DFT results

| crystal | space group | theory | result |
|---|---|---|---|
| tetragonal La₂Pd₃CuSn₄ | #115 | r2SCAN | V/N 22.5 Å³/atom |
| VFePt6 | P4/mmm | r2SCAN | V-site V_zz -2.19 ×10²¹ V/m²; η of the EFG at V 0.00; abs(C_Q) for V 2.75 MHz; frequency of the uppermost V NQR line 0.590 MHz; Fe-site V_zz 2.58 ×10²¹ V/m²; η of the EFG at Fe 0.00 |